Simulation summary

With HSE, we obtain for Ti₂Hf₂As [P3̄m1, trigonal] a calculated band gap Eg of 0.00 eV. Calculations on Zr2AuAg [Pmm2] with GGA-PBEsol yield a mean atomic volume of 19.0 A^3/atom. With r²SCAN, we obtain for orthorhombic IrV (under uniaxial strain of -1.5% in the [100] direction) a softest optical mode frequency at q = 0 (negative if unstable) of 121.0 cm-1. Calculations on AlNi₂Lu₂ [Immm, orthorhombic] with r²SCAN yield a calculated band gap Eg of 0.00 eV. Calculations on AuTi₂ [I4/mmm, tetragonal] with PET-OMat-S (machine-learned potential) yield a formation energy of -0.37 eV atom⁻¹. Calculations on SnGeSeTe [Pmn2₁, orthorhombic] with rVV10 yield a mean atomic volume of 29.3 A^3/atom. Calculations on PbOsNbLi [F4̄3m, cubic] with MACE-MPA-0+D3(BJ) (machine-learned potential) yield a softest optical mode frequency at q = 0 (negative if unstable) of 142.9 cm-1. With r²SCAN, we obtain for Ca2CdZnTe4 [I-4] a mean atomic volume of 37.5 A^3/atom.